Computed values

| Compound | Space group | System | Functional | Result | measured |
|---|---|---|---|---|---|
| tetragonal NaTlI₂ | P4/mmm | constrained to the TlInI₂ lattice | DFT (LDA) | theoretical E_gap 1.8 eV | - |
| bcc Fe | Im3̄m | - | DFT-PBE | elastic Debye temperature θD 476.8 K | Debye temperature = 453 K (calorimetric, heat capacity Debye fit) |
| hexagonal VNb₄N₅ | P6̄m2 | -2% (0001) biaxial strain | DFT-PBEsol | V/N 10 Å³/atom | - |
| cubic NbTaC₂ | Fd3̄m | - | SevenNet-0 (machine-learned potential) | transverse wave speed cT in a polycrystalline solid 3.500 km s⁻¹; elastic Debye temperature θD 518.7 K | - |